Calculated properties

r²SCAN predicts that Ge4SnSiN8 (space group R3m) (+0.5% biaxial strain in the (0001) plane) has a volume per atom of 10.2 Å^3/atom.

GGA-PBEsol gives ordered Ga0.5Al0.5N (space group P3m1, #156) (+1% (0001) biaxial strain) a calculated smallest direct gap of 2.691 eV.

GFN1-xTB (tight binding) predicts that Al3Ga3As5Sb (space group Cm, #8) (-1% (001) biaxial strain) has an energy difference ΔE with respect to the unstrained lattice of 1.803 meV per atom and an average in-plane stress (tensile positive) of -1.239 GPa.

r2SCANh predicts that AlGa2N3 (space group P3m1, #156) (P3m1 ordered phase, 17% dissimilar pairs) (remark: doubtful: it includes the strain energy of another functional's geometry) has a ΔE relative to the P3m1 ordered structure (33% unlike pairs) of -0.501 meV per atom.

GGA-PBEsol predicts that GaNi2Ru (space group Fm-3m, #225) has a ⟨dNN⟩ of 2.501 Å, a unit-cell edge length a of 5.776 Å and a mean distance between the gallium site and the 8 closest atoms of 2.501 Å.

PBE+D3(BJ) gives ordered In0.5Ga0.5S (space group P-6m2, #187) (+1.5% (0001) biaxial strain) a unit-cell edge length a of 3.783 Å, a unit-cell parameter c of 15.70 Å, a density ρ of 4.244 g cm⁻³, a ⟨dNN⟩ of 2.455 Å, a d_min(In–first shell) of 2.511 Å and a longest In–X distance (X = first-shell neighbor) of 2.790 Å.

HSE03 gives InSc2N3 (space group P-3m1, #164) a calculated band-gap energy of 1.68 eV.

GGA-PBE gives NiAs-type TiTe a density of states N(E) averaged over approximately EF ± 0.2 eV of 0.723 states/eV per atom and a Fermi velocity averaged over the Fermi surface of 2.050 10⁵ m/s.